When gaseous Ti(OMe)4(NHMe2) (name: (dimethylamine)tetramethoxotitanium) is calculated with ωB97X-D3(BJ), the shortest Ti-O distance (center to ligand) is 1.820 Å, the longest Ti-O distance (center to ligand) is 1.833 Å, the Ti-N distance is 2.324 Å, the smallest N-Ti-O angle is 83 degrees, the largest N-Ti-O angle is 179 degrees and the smallest O-Ti-O angle is 95 degrees.